Pr2FeGa8 [P4/mmm] was studied in DFT-PBE, where its ΔEf equals -0.41 eV/atom. Bi2O2Se [I4/mmm, no. 139] was studied in r2SCAN+D4, where its theoretical band-gap energy equals 0.87 eV. Within DFT-PBE, GaTaC2 [R3m] (on the lattice of GaVC2) is found to have a nearest-neighbor distance averaged over all atoms of 1.977 Å and a Ta-site bond length averaged over the 4 nearest neighbours of 2.005 Å. intermetallic MnInAl [Fmmm, no. 69] was studied in DFT-PBEsol, where its N(E) within ~0.2 eV of EF equals 0.608 states/eV per atom, its spin polarization near the Fermi level equals -22.24 % and its maximum site-projected spin moment equals 1.678 μB. Within DFT-PBE, hexagonal close-packed Pd is found to have a N(E) within ~0.2 eV of EF of 2.287 states/eV per atom. intermetallic ZrTa [Cmmm, no. 65] was studied in DFT-PBEsol, where its average volume per atom equals 19.4 Å3/atom. Within DFT-PBEsol, the lanthanum manganese iron silicide La2MnFeSi2 [P-4m2, no. 115] is found to have an average volume per atom of 19.4 Å3/atom. the lithium bismuth fluoride Li2BiF5 [I4/m, no. 87] was studied in r2SCAN+rVV10 (remark: doubtful: the cell may not be fully relaxed), where its theoretical lowest direct bandgap equals 4.518 eV.